Simulation summary

At the DFT-r2SCAN level, antiperovskite Lu3AlC (on the lattice of Lu3TlC) shows a DOS near E_F (about ±0.2 eV) of 0.122 states/eV per atom.
At the LDA (VWN) level, Nb7Cu in I4/mmm, tetragonal shows a DOS near E_F (about ±0.2 eV) of 1.054 states/eV per atom.
At the rev-vdW-DF2 level, TaPtS2Se2 in P2/m (at 4 GPa) shows a DOS near E_F (about ±0.2 eV) of 0.571 states/eV per atom.
According to DFT (LDA), H-phase Ti2AlN (+1.5% biaxial strain in the (11-20) plane) has a DOS near E_F (about ±0.2 eV) of 0.484 states/eV per atom.